compound  case  theory  remark  result
gaseous ScCl2I⁺  doublet, cation of: dichloroiodoscandium  ωB97X-D3(BJ)  -  harmonic vibrational frequency of mode 1 of 6 (ascending order) 45 1/cm; harmonic vibrational frequency of mode 2 of 6 (ascending order) 75 1/cm; harmonic vibrational frequency of mode 3 of 6 (ascending order) 79 1/cm; harmonic vibrational frequency of mode 4 of 6 (ascending order) 234 1/cm; harmonic vibrational frequency of mode 5 of 6 (ascending order) 437 1/cm; harmonic vibrational frequency of mode 6 of 6 (ascending order) 527 1/cm
(110)-oriented SrTiO₃/SrZrO₃ perovskite superlattice  stress-free P21 phase, 1 cation planes alternating with 1, pseudocubic frame with a ≤ b  GGA-PBEsol  not checked against measurements; omits the quantum motion that keeps real SrTiO3 non-polar  average polar displacement of Ti along a 0.000 Å; mean polar displacement Δ_Ti along b 0.000 Å; average c-axis polar displacement of titanium atoms 0.201 Å
dissociative electron capture by gaseous MnO₂F to give MnO₂ + F⁻  -  CCSD(T)//ωB97X-D3(BJ)  not checked against measurements; some of this molecule's thresholds have a large triples correction; a ground state's spin is unsure; spin-contaminated  thermodynamic threshold energy at 0 K 1.26 eV
an O dangling bond (backed by one Si) near the interface of SiO2 on the polar faces of 4H-SiC  3.3 Å into the amorphous SiO2 from interface 1, the Si face, (0001), of 4H-SiC against SiO2, total charge 0, reaction: O-H + H′2 → O-H′ + HH′  r²SCAN+rVV10  one path at one site in one model; the same calculation in HSE06 missed its lab check  initial-state energy relative to the isolated neutral passivated site and gas-phase H₂ 0.00 eV; energy of the activated complex (ref. charge-neutral passivated site alone and free H₂) 3.07 eV; relative energy of the final state (zero = neutral passivated site alone + H₂ gas) -0.05 eV
amorphous-phase InGaZnO₄  O atom (neighbours Ga at 1.93 Å (which has 5 O), In at 2.16 Å (6 O), In at 2.20 Å (6 O)), pristine, quenched model 4, 1 eV broadening, energies calibrated against the measured ZnO peak  LAK with a full core hole on r²SCAN geometries  such values missed their lab check; a learned potential made the glass  onset energy of the oxygen K-edge NEXAFS spectrum at the 0.25 Mb level 531.53 eV; O K-edge XAS centroid (528–548 eV) 538.42 eV; oxygen K-edge absorption peak energy (1st of 3 peaks) 533.0 eV; energy position of oxygen K-edge XANES peak 2 of 3 537.0 eV; O K-edge XANES peak position (peak 3 of 3) 539.5 eV
surface reaction CH₂NH_ads → CH₂N_ads + H_ads on single-crystal Rh(111)  -  RPBE//rev-vdW-DF2  not checked against measurements  energy change of the surface reaction, each species adsorbed on its own -0.14 eV
bare MgO(100)  etch step CF3I(g) → CF3 (on 2 Mg and 1 O) + I (on 2 Mg) (CF3I breaking its C-I bond), 1.41 nm² cell  transition-state theory on RPBE//r²SCAN+rVV10  not checked against measurements; a lower path may exist  decadic logarithm of the barrier-crossing frequency per vacant site in s⁻¹ from the gas at 1 Torr and 25 °C -42.0; decadic logarithm of the barrier-crossing frequency per vacant site in s⁻¹ from the gas at 1 Torr and 250 °C -23.4; decadic logarithm of the barrier-crossing frequency per vacant site in s⁻¹ from the gas at 1 Torr and 600 °C -13.3
H interstitial in amorphous In-Ga-Zn-O (In:Ga:Zn = 2:1:1)  structure 4, 171 atoms per cell  r²SCAN  a learned potential made the glass; not checked against measurements; the RPA puts such levels lower in energy  E_c − E(+1/-1) between the ground-state sites of the two charge states (q = -1: hydride only) -1.06 eV; energy of the conduction band minimum relative to the (+1/-1) transition level, between each charge state's most favourable site -0.87 eV
organosilicate glass (SiCOH) with 25% of its bridges as Si-CH₂-Si (Si₃₂C₁₆O₄₈H₃₂ model)  reaction Si-O + H2O → Si-OH + H-O of one molecule with one Si-O bond, one bond chosen as representative, 1.63 Å long, coordination 2 O + 2 C at the attacked Si and 2 Si at the leaving O, angle at that O 145°  rev-vdW-DF2 on r²SCAN+rVV10 geometries  barely checked against measurements; the glass is a bond-switching model; probably about 0.2 eV too low, to judge by coupled cluster on molecules  saddle-point energy (isolated molecule + pristine glass taken as zero) 1.36 eV; energy barrier relative to the most stable pre-reaction complex at the bond 1.87 eV
α-cristobalite SiO₂(101) slab with single (Q3) silanols at a coverage of 4.9 nm⁻²  N atom (in C6H21HfN3O4Ta; bonded to 2 C and Hf; one of 3 alike) of the adsorbed product of the step Ta-O-H* + Hf(NMe2)4 → Ta-O-Hf(NMe2)3* + HNMe2 (earlier: TaCl5 binds at O-H and loses Cl as HCl, then H2O replaces the grafted group's Cl with OH, releasing HCl (four times)), areal coverage of 0.61 per square nanometer  HSE06 ΔSCF on r²SCAN+rVV10 geometries  its lab check passed, but had no case like this; the product may have lower forms  N 1s BE (vs. E_vac of the adsorbate-free surface, one-point calibration to experiment) 403.15 eV
substrate-free ZrO₂ film 6 cation layers thick, cut parallel to the (112) plane of the tetragonal P42/nmc crystal  symmetry-restricted bare slab, Miller indices for a 3.6 × 3.6 × 5.2 Å cell  one-shot HSE06 on r²SCAN+rVV10 orbitals and geometries  this method missed its lab check; keeps its phase only while its symmetry is held; the k-mesh can miss a band edge  IP (bulk VBM, average of both sides) 7.02 eV
cassiterite (SnO2)  Er on Sn's site, charge -1, no free-carrier scattering, 1e20 defects/cm³, averaged over directions  r²SCAN + T-matrix and Boltzmann transport  this method missed its lab check on dopants that give free carriers; the defect's scattering is probably a little low  κ_ph at T = 200 K 52.8 W/m·K; κ_ph at T = 400 K 26.6 W/m·K; κ_ph at T = 600 K 17.9 W/m·K
gaseous SiHCl2SiHCl2  -  ωB97X-D3(BJ)  -  total dipole moment 0.00 D
amorphous In-Ga mixed oxide with a molar In-to-Ga ratio of 1:1  O atom (bonded to 1 In and 2 Ga; 3.96 Å from the defect) at an O vacancy holding one H (charge -1; as H on metal; the missing O was bonded to 4 In; nearest metals In at 2.1 Å, In at 2.3 Å, In at 2.3 Å, In at 2.6 Å and Ga at 3.1 Å)  r²SCAN  not checked against measurements; a learned potential made the glass; it may ionize in a larger cell; metals trap two of the electrons, and in HSE06 such forms are almost never as stable as charge +1; without the cell's charged background, about 0.2 eV higher per unit of positive charge; with the core hole its sign may differ  initial-state O 1s binding energy relative to the average for oxygen in the defect-free film 0.43 eV; initial-state O 1s core-level binding energy shift relative to the same atom in the defect-free structure 0.10 eV
SiI3N(CH3)2 adsorbed on Si-terminated hexagonal MoSi2(10-11)  -  detailed balance with unit sticking on r²SCAN+rVV10//rev-vdW-DF2  the same calculation in rev-vdW-DF2 missed its lab check on binding energies  log10 k_des (s⁻¹) at 200 °C 10.0; log10 k_des (s⁻¹) at 300 °C 11.4; log10 k_des (s⁻¹) at 400 °C 12.4
gas-phase dissociative ionization e⁻ + Sb(vinyl)Cl2 → Sb(vinyl)Cl⁺ + Cl + 2 e⁻  -  B2GP-PLYP-D3(BJ)//ωB97X-D3(BJ)  not checked against measurements  thermodynamic threshold energy at 0 K 11.04 eV